crystal  space group  system  method  calculated band gap [eV]
trigonal Y$_{2}$CI$_{2}$  No. 164  2D slab, 2-layer stack  HSE06+D3  1.18
tetragonal ordered NaBr$_{0.2}$I$_{0.8}$  No. 139  (110) facet, d$_{slab}$ = 12.7 Å  hybrid DFT (HSE06)  4.77
monoclinic GaAlPAs  No. 8  -  evGW0@PBEsol  1.95
rhombohedral Mg$_{2}$YPd$_{4}$Al  No. 166  (10$\bar{1}$0) facet, d$_{slab}$ = 5.2 Å  hybrid DFT (HSE06)  0.00
orthorhombic calcium peroxide  No. 33  (100) facet, d$_{slab}$ = 7.0 Å  hybrid DFT (HSE06)  4.10
MoFePtNi  -  film with its surfaces parallel to the (100) planes, thickness of about 7 Å, with substitution of the outermost Fe by Cr  PBEsol+DMFT  0.00
triclinic Sr$_{2}$Ni$_{2}$SbAsN  No. 1  -  DFT-PBEsol  0.00
tetragonal rubidium hexaiodopalladate  No. 87  (101) facet, d$_{slab}$ = 6.3 Å  DFT (LDA)  0.46
ScTe4  -  (100) film, about 13 Å thick  DFT (r2SCAN)  0.57
monoclinic ordered Ga$_{0.4}$Al$_{0.6}$P  No. 8  -  PBEsol+D3(BJ)  1.45
Zn2CdHgTe4  I-42m  -  hybrid DFT (HSE06)  1.31
SrCa2Te3  Immm  -  SCAN+rVV10  1.97
monoclinic TlZnCl$_{3}$  No. 12  (001) facet, d$_{slab}$ = 9.7 Å  DFT (r2SCAN)  4.58
L21 ZrCo$_{2}$Al  -  (110) facet, d$_{slab}$ = 4.2 Å  PBEsol+DMFT  0.00
orthorhombic Ba$_{5}$Se$_{3}$STe  No. 44  -  DFT-PBEsol  1.60
BaSr3Mg2S4Br4  Amm2  -  hybrid DFT (HSE06)  3.52